Simulation summary

An O atom (bonded to 1 In, 1 Ga and 1 Zn; 1.70 Å from the defect) at interstitial H (charge +1; as a hydroxyl; nearest metals Ga at 2.5 Å, Zn at 2.5 Å, Zn at 2.7 Å, Ga at 2.7 Å and Ga at 2.8 Å) in InGaZnO4 with an amorphous structure was studied in HSE06 on r2SCAN geometries (remark: such values missed their lab check; a learned potential made the glass; includes a lasting rearrangement of the glass), where its ¹⁷O quadrupolar coupling constant C_Q equals 2.94 MHz.